Calculated properties

We ran HSE06 on r2SCAN geometries on an O atom (bonded to 2 In, 1 Ga and 1 Zn; 3.41 Å from the defect) at interstitial H (charge +1; as a hydroxyl; nearest metals Zn at 2.4 Å, Ga at 2.5 Å, In at 2.8 Å, In at 2.9 Å and Zn at 2.9 Å) in amorphous form of InGaZnO₄ (remark: such values missed their lab check; a learned potential made the glass; includes a lasting rearrangement of the glass) and found that its C_Q(¹⁷O) is 2.25 MHz.